First-principles data

* K4Li3Be3(BF4)F12 (space group Cc): r2SCAN+rVV10 volume 14.7 Å3/atom
* monoclinic NaBP2O7 (space group P2_1/c): r2SCAN, of the electrons alone, at long wavelengths birefringence 0.036, optical refractive index 1.519
* monoclinic Hg2SnCl6 (space group C2/m): DFT (r2SCAN) calculated band-gap energy 2.96 eV
* β-SnS: a calculation of effective masses (r2SCAN on HSE06+D3's structure, without spin-orbit coupling) mh* along the lightest direction 0.04 m₀, mh* along the heaviest direction 0.49 m₀, energy separation to the next band at the valence band maximum 2.00 eV, closest approach in energy of the next band to the lowest conduction band in the vicinity of the CBM 2.74 eV, smallest energy separation to the next band among states near the valence band maximum 1.60 eV [experimental value: SnS (orthorhombic, Pnma): hole mass = 0.95 m_e (density-of-states)]
* orthorhombic PtSnSe (space group Pca2_1): DFT (r2SCAN) mass density 10.35 g/cc, decomposition energy (negative if stable) -105 meV atom⁻¹, cohesive energy of the solid 4.46 eV per atom
* chalcopyrite ZnSnAs2, start: r²SCAN: G0W0@r2SCAN minimum direct gap from r²SCAN-based G₀W₀ 0.69 eV, direct QP gap minus fundamental QP gap (G_0W_0 from r2SCAN) 0.00 eV [experimental value: band gap = 0.73 eV (chalcopyrite, at Γ)]
* CsCl-type ScCd: r2SCAN+rVV10 volume 21.6 Å3/atom
* Ba2Ag2Bi (space group Immm): the learned potential PET-MAD, at its own relaxed structure and not DFT's equilibrium volume predicted by a machine-learned interatomic potential 32.49 Å3/atom, MLFF-predicted E_form after MLFF relaxation -0.583 eV per atom, machine-learned force field energy above the hull of competing phases at MLFF-optimised geometries 117 meV atom⁻¹
* monoclinic KI2Cl (space group P2/m), gap: HSE06, wavelength: 589, thickness: 500: r2SCAN+rVV10 with independent particles and HSE06's gap high-frequency dielectric constant ε∞ in the independent-particle approximation 4.37
* tetragonal Bi2TeO4Br2 (space group I4/mmm): hybrid DFT (HSE06) calculated direct band gap 2.82 eV
* orthorhombic Hg2Zn2(SO4)3 (space group Cmcm): the Bethe-Salpeter equation (on r2SCAN's bands) lowest singlet exciton binding energy from the Bethe–Salpeter equation 0.513 eV
* tetragonal KNa4Cl5 (space group I4/m): the Bethe-Salpeter equation (on r2SCAN's bands) lowest singlet exciton binding energy from the Bethe–Salpeter equation 1.050 eV, energy of the first bright exciton relative to the lowest singlet exciton 0.000 meV, E(first non-dark singlet) − E(S1) 0.000 meV, total oscillator strength f_tot of the first bright exciton 3.91 per nm³, lowest bright exciton oscillator strength for optimally polarised light 11.7 per nm³, exciton singlet–triplet splitting 140.4 meV